Simulation summary

Within HISS+SOC, a (010)-oriented surface of Be2HgZnSe4 (Cm, #8) (3.9 Å slab) is found to have an ionization potential of 6.95 eV. A (010)-oriented surface of Al2NP (Cm, #8) (6.9 Å slab) was studied in r²SCAN+D4, where its ionization potential equals 5.64 eV. Within LDA, an isolated sheet of Ge3As2P (C2/m, #12) (1 monolayer) is found to have an ionization potential of 5.61 eV. An isolated sheet of Sn2O3 (R-3, #148) (2 ML) was studied in r²SCAN, where its ionization potential equals 5.59 eV. Within HSE06, a (010)-oriented surface of Cs2Al2P2S (C2/m, #12) (9.9 Å slab) is found to have an ionization potential of 4.05 eV. A (100)-oriented surface of ordered Mg0.75Zn0.25O (Imm2, #44) (7.0 Å slab) was studied in HSE06, where its ionization potential equals 6.06 eV. Within WC, a (010)-oriented surface of BaMg2S3 (Immm, #71) (7.7 Å slab) is found to have an ionization potential of 4.16 eV. A (110)-oriented surface of ZnO (I4cm, #108) (13.5 Å slab) was studied in r²SCAN, where its ionization potential equals 6.11 eV. In experiments on ZnO (P63mc), the ionisation energy is 7.3 eV (n-type, depends on adsorbed gases). Within rSCAN, the (001) surface of CsAlSe2 (C2/c) (11.1 Å film) is found to have an ionization potential of 5.38 eV. A (010)-oriented surface of Tl4InI5 (Immm, #71) (6.9 Å slab) was studied in HSE06, where its ionization potential equals 5.51 eV. Within SOGGA, a (100)-oriented surface of NaMg2AlSe4 (I-42m, #121) (15.7 Å slab) is found to have an ionization potential of 5.52 eV. A (010)-oriented surface of ordered Mg0.5Hg0.5S (Pna2_1, #33) (12.2 Å slab) was studied in TM, where its ionization potential equals 6.10 eV. Within LDA, a (11-20)-oriented surface of CuSiAsS (R3m, #160) (9.4 Å slab) is found to have an ionization potential of 5.33 eV. The (110) surface of PdAg2F5 (C2/c) (9.6 Å film) was studied in HISS, where its ionization potential equals 6.58 eV. Within PBEsol, a (010)-oriented surface of orthorhombic AgInSe2 (12.8 Å slab) is found to have an ionization potential of 5.47 eV. Within HSEsol, a (010)-oriented surface of BeHg4Te5 (Cm, #8) (8.9 Å slab) is found to have an ionization potential of 5.46 eV.